Simulation summary

Ni3In (space group Pm-3m), -1.2% uniaxial strain along [001]
functional: DFT-r2SCAN
DOS near E_F (about ±0.2 eV): 0.690 states/eV per atom
Fermi velocity averaged over the Fermi surface: 2.950 10⁵ m/s
spin polarization P close to the Fermi level: -64.18 %
maximum spin magnetic moment on a single atom: 0.364 μ_B
energy relative to the unstrained structure: 0.650 meV/atom
stress along the uniaxial loading direction (positive for tension): -1.376 GPa

TiWSe2Te2 (space group P3m1)
functional: r²SCAN+rVV10
DOS near E_F (about ±0.2 eV): 0.236 states/eV per atom

AgCu5 (space group P4/mmm), pressure: 5 GPa
functional: DFT-PBEsol
DOS near E_F (about ±0.2 eV): 0.294 states/eV per atom

Pd5Ag3 (space group Cmmm), uniaxial strain ∥ [010]: +1.6%
functional: HISS
DOS near E_F (about ±0.2 eV): 0.381 states/eV per atom
energy relative to the unstrained structure: 1.110 meV/atom
stress along the uniaxial loading direction (positive for tension): 1.575 GPa